Computed values

* single Pd atom adsorbed on free-standing pentagonal PdSe2 monolayer: r²SCAN+rVV10 charge state with the lowest formation energy at midgap E_F 0.00 e
* antiperovskite Sc3InC, geometry optimized at the r²SCAN level: r²SCAN with spin–orbit coupling (remark: its Fermi surface is small, so slight doping could change this greatly) ρλ at constant λ 239 ×10⁻¹⁶ Ω m²
* Sc-doped wurtzite GaN with Sc on 25% of cation sites, σ = 0, single SQS configuration, Ga36Sc12N48: DFT-PBEsol (remark: not checked against measurements) static dielectric constant perpendicular to c at fixed strain 10.98, static k value along c at fixed strain 13.21
* gaseous Ta(NMe2)2, name: bis(dimethylamido)tantalum: PBE0-D3(BJ)//ωB97X-D3(BJ) quartet–doublet electronic energy gap (E_Q − E_D) 0.12 eV
* HCN* → CH* + N* on the Hf/N-terminated HfN(100) surface: harmonic transition-state theory on RPBE//rev-vdW-DF2 (remark: the program warned about an electronic state; a much lower path may exist) log10 of the rate constant of the forward reaction in s⁻¹ at 200 °C -16.2, log10 of the rate constant of the forward reaction in s⁻¹ at 300 °C -11.1, log10 of the rate constant of the forward reaction in s⁻¹ at 400 °C -7.6, log10 k_b (s⁻¹ per site, unit coverages) at 300 °C 6.7, log10 γ at 300 °C, γ = reaction probability per gas-surface collision -16.9
* polar orthorhombic (Pca21) ZrO2, clamped to the polar phase's (111) plane at -3% biaxial strain, in its own lowest orientation: DFT (LDA) (remark: not checked against measurements) ΔE vs. polar Pca21 film -0.6 meV per formula unit
* amorphous indium gallium zinc oxide with an atomic ratio of In:Ga:Zn = 5:1:3, O atom (bonded to 3 In and 1 Zn; 2.78 Å from the defect) at an O vacancy holding one H (charge +1; as H on metal; the missing O was bonded to 3 In and 1 Zn; nearest metals In at 2.0 Å, In at 2.4 Å, In at 2.5 Å, Zn at 2.9 Å and In at 3.4 Å): HSE06 on r²SCAN geometries (remark: such values missed their lab check; a learned potential made the glass; the structure isn't a minimum in HSE06) ¹⁷O C_Q 3.58 MHz
* bixbyite diindium trioxide, Na dopant on an In site (Na_In), C2 In site, q = 0, 1×10²⁰ defects/cm³, at 300 K within the relaxation time approximation: HSE06 (partly with r²SCAN force constants) + T-matrix and Boltzmann transport (remark: the same calculation in r2SCAN missed its lab check) frequency below which phonons contribute 50% of κ_L 1.3 THz, phonon mean free path at 50% cumulative thermal conductivity 130 nm
* amorphous indium gallium zinc oxide with an atomic ratio of In:Ga:Zn = 2:3:1, O atom (bonded to 2 In and 2 Ga; 4.00 Å from the defect) at interstitial H (charge +1; as a hydroxyl; nearest metals Ga at 2.4 Å, Zn at 2.8 Å, In at 2.8 Å, In at 3.4 Å and In at 3.5 Å): LAK on r²SCAN geometries (remark: such values missed their lab check; a learned potential made the glass) ¹⁷O C_Q -2.78 MHz
* EtNH2 adsorbed on hydroxylated anatase TiO2(001), with 4.7 terminal OH per nm², coverage 0.78 per nm², intact: r²SCAN+rVV10 (remark: the real surface's reconstruction is left out; at best metastable, as a reacted form is lower in r2SCAN+rVV10) distortion energy of the surface on adsorption 0.49 eV, adsorbate strain energy (distortion/interaction analysis) 0.02 eV, ΔE_int of the deformed adsorbate and slab -1.64 eV, nonlocal dispersion component of E_ads -0.29 eV
* ordered Hf0.5Zr0.5O2 [P21, no. 4], Na interstitial (Na_i), alloy with an ordered atomic arrangement: DFT-HSE06 (remark: the carriers may be the host's own; a lower state may be missing; this method missed its lab check on levels) ZPL (h⁺ capture at q = 0) 5.04 eV, relaxation energy for hole capture in charge state 0 1.40 eV, PL band maximum ħω_max for radiative capture of a VBM hole in charge state 0 3.64 eV, full width at half maximum of the emission band at 300 K for hole capture at charge 0 0.73 eV
* clean (110) facet of Mo, inhibitor layer of trimethoxy(propyl)silane (bound by Si(nPr)(OMe)3 → SiC5H13O2* + CH2O* + ½ H2), 0.7 molecules per nm² in a 1.54 nm² surface cell: r²SCAN+rVV10 (remark: the first product reacted further) fractional coverage based on van der Waals radii 0.39, largest opening diameter 6.5 Å, mean height of the topmost atoms of the molecules above the surface 5.0 Å
* reaction Ir(C2H4)2(Cp)* → Ir(C2H4)2* + (Cp)* on Ir(211): r²SCAN+rVV10//rev-vdW-DF2 (remark: the same calculation in rev-vdW-DF2 missed its lab check; it probably has a faster way to split; DFT didn't follow the whole path) energy barrier for the surface reaction from the adsorbed initial state 0.57 eV, energy of the activated complex relative to the reactant in the gas phase -3.72 eV
* antifluorite Rh2As, single-crystalline, specularity parameter p = 0, average over crystal orientations: RPBE + a Boltzmann size-effect model (remark: not checked against measurements; its bulk resistivity comes from a calculation that missed its lab check) line resistivity at 295 K (5 nm CD, aspect ratio 1) 25.2 μΩ·cm, line resistivity at 295 K (10 nm CD, aspect ratio 1) 15.1 μΩ·cm, line resistivity at 295 K (20 nm CD, aspect ratio 1) 9.98 μΩ·cm, line resistivity at 295 K (50 nm CD, aspect ratio 1) 6.87 μΩ·cm
* CHCNCH* fragmentation step giving CHNC* + CH* on an Ru(10-11) slab: harmonic transition-state theory on RPBE//rev-vdW-DF2 log10 of the rate constant of the forward reaction in s⁻¹ at 200 °C 6.4, log10 of the rate constant of the forward reaction in s⁻¹ at 300 °C 7.6, log10 of the rate constant of the forward reaction in s⁻¹ at 400 °C 8.5, log10 k_b (s⁻¹ per site, unit coverages) at 300 °C 0.0
* gas-phase reaction AlMe2(NHEt) → AlMe2(NH2) + C2H4: r²SCAN-D4//PBE0-D3(BJ) (remark: not checked against measurements) enthalpy of reaction at 298 K 67.1 kJ mol⁻¹
* the gas-phase reaction Ru(Me-amd)3 → Ru(Me-amd)2 + Me-amd, Me-amd: N,N'-dimethylacetamidinato: PBE0-D3(BJ) shortest Ru-N bond length to the leaving ligand in the reactant 2.066 Å, longest Ru-N contact to the leaving ligand before dissociation, in the reactant 2.071 Å, total Mayer-Wiberg bond order to the leaving ligand 0.96, q_Bader(LG), reactant (LG = leaving group) -0.47 e, electronic bond dissociation energy without fragment relaxation 468 kJ mol⁻¹
* H_i in amorphous InGaZnO4 generated with a cooling rate of 3 K/ps, N = 168 atoms, sample 6: HISS (remark: a learned potential made the glass; the activation energy is too high, to judge by measurements) percolation threshold energy for long-range hopping above the most stable site, charge state +1 1.83 eV
* the gas-phase dissociative electron attachment e⁻ + IrS3 → IrS2 + S⁻: B2GP-PLYP-D3(BJ)//ωB97X-D3(BJ) (remark: not checked against measurements) 0 K thermochemical limit for the reaction 1.87 eV
* the gas-phase reaction La(nPr)3 → La(nPr)2 + nPr: PBE0-D3(BJ) (remark: not checked against measurements) enthalpy of bond dissociation at 298 K 263.9 kJ mol⁻¹, entropy change of the reaction at 298 K and 1 bar 212 J/(mol K)
* the asymmetric 61.9° grain boundary (1 -5 5)/(-7 -1 1) (Σ17) in fcc Cu: DFT-r2SCAN (remark: not checked against measurements) γ_GB 0.64 J/m^2
* amorphous Al2O3 with 7.2 OH per nm², C atom (bonded to 3 H and B; C-B 1.61 Å) of intact adsorbed BMe3, coverage 0.90 per nm²: HSE06 ΔSCF on r²SCAN+rVV10 geometries (remark: not checked against measurements; one small patch, and a learned potential made the glass; the surface is metastable, as it has a lower form) core-level C 1s binding-energy shift (relative to C bonded to 3 H and B in gaseous BMe3) -1.79 eV
* Nd-doped wurtzite AlN with Nd on 33.3% of cation sites, σ = 0, single SQS configuration, Al32Nd16N48: r²SCAN+rVV10 static dielectric constant perpendicular to c at fixed strain 12.67, static k value along c at fixed strain 15.17
* SiO2(101) (α-cristobalite, 4.9 single silanols/nm²), band of the antisymmetric Mo-Cl stretch of Cl bonded to Mo (the higher in wavenumber of 2 such; one mode per cell) at the reacting site before the step O-MoCl4* + NH3 → O-MoCl3(NH2)* + HCl (earlier: MoCl5 binds at O-H and loses Cl as HCl), simulation cell of 1.6 nm²: r²SCAN+rVV10 (remark: not checked against measurements) IR intensity per cell with the field normal to the surface 0.3 km/mol